{"compound": "hexagonal NiPtZn3Sn2", "space_group": "P63/mmc", "method": "r2SCAN", "states at Fermi level with spin-orbit coupling [per eV per atom]": 0.26}
{"compound": "monoclinic Lu3U2O10", "space_group": "C2/m", "method": "r2SCAN+U shifted to the HSE06 gap", "refractive index at 589 nm (at 56° from c)": 1.93, "refractive index at 589 nm (along b)": 2.15, "refractive index at 589 nm (at 13° from a)": 2.45}
{"compound": "tetragonal Ca2Cu3AgGe4", "space_group": "P-4m2", "method": "r2SCAN", "energy of formation [eV per atom]": -0.33}
{"compound": "tetragonal Y3Rh5Si2", "space_group": "P4/mbm", "method": "r2SCAN", "reflectance (450 nm) [%]": 38, "reflectance (550 nm) [%]": 48, "reflectance (633 nm) [%]": 54, "reflectance (650 nm) [%]": 55}
{"compound": "monoclinic TiP2S8Cl2", "space_group": "P21/c", "method": "r2SCAN+rVV10", "mean Bader basin volume (Ti) [Å³]": 8.8, "mean Bader basin volume (P) [Å³]": 10.0, "mean Bader basin volume (S) [Å³]": 27.9, "mean Bader basin volume (Cl) [Å³]": 32.7}
{"compound": "monoclinic K4PaNp3O12", "space_group": "C2/m", "method": "r2SCAN", "nearest neighbours (Np–O) [Å]": 2.02, "nearest neighbours (Pa–O) [Å]": 2.12, "nearest neighbours (K–O) [Å]": 3.00}
{"compound": "orthorhombic Ce2SiO4Se", "space_group": "Pbcm", "method": "r2SCAN+U", "theoretical least direct gap [eV]": 1.72}
{"compound": "tetragonal ZrTiSb", "space_group": "I4/mmm", "method": "r2SCAN", "Curie Weiss temperature [K]": -32}
{"compound": "orthorhombic LaNi2Al3", "space_group": "Cmcm", "method": "r2SCAN", "unscreened plasma energy of free electrons [eV]": 3.34, "least unscreened plasma energy over polarisations [eV]": 3.01, "lowest plasmon [eV]": 14.57, "sunlight absorbed by an opaque piece [%]": 45, "daylight through a 10 nm film [%]": 22, "width of hyperbolic range [eV]": 0.00}
{"compound": "Cs2AgVS4", "space_group": "Fddd", "method": "r2SCAN+rVV10", "hole mass (along a) [m_e]": 0.78, "hole mass (along b) [m_e]": 2.7, "hole mass (along c) [m_e]": 33}
{"compound": "SrSnTeO6", "space_group": "P312", "method": "r2SCAN", "shear modulus [GPa]": 48.0, "Young's modulus [GPa]": 124, "Poisson ratio": 0.29, "density [g/cm³]": 5.43, "hydrostatic bulk modulus [GPa]": 88.4, "universal anisotropy index": 1.0}
{"compound": "NiAl", "space_group": "C2/m", "method": "r2SCAN", "plasma frequency [eV]": 4.88, "rms Fermi velocity [×10⁵ m/s]": 5.46, "resistivity times mean free path [×10⁻¹⁶ Ω m²]": 12.1, "lowest plasma frequency [eV]": 3.76, "highest plasma frequency [eV]": 5.54, "resistivity times mean free path along best axis [×10⁻¹⁶ Ω m²]": 9.65}
{"compound": "Sr3Ni4Cu4", "space_group": "I-43m", "method": "r2SCAN", "absorption of a small sphere in water (400 to 700 nm) [μm²/μm³]": 22, "absorption of a small sphere in water (700 to 1350 nm) [μm²/μm³]": 4.6}
{"compound": "tetragonal TiW2Rh9", "space_group": "P4/mmm", "method": "r2SCAN", "nearest neighbours (W–Rh) [Å]": 2.65, "nearest neighbours (Rh–Rh) [Å]": 2.69, "nearest neighbours (Ti–Rh) [Å]": 2.71}
{"compound": "triclinic K4GeO4", "space_group": "P-1", "method": "r2SCAN", "nearest neighbours (Ge–O) [Å]": 1.77, "nearest neighbours (K–O) [Å]": 2.58}
{"compound": "tetragonal NbIr2Cu", "space_group": "I4/mmm", "method": "r2SCAN", "wavelength (dip in reflectance) [nm]": 610, "reflectance (dip in reflectance) [%]": 52}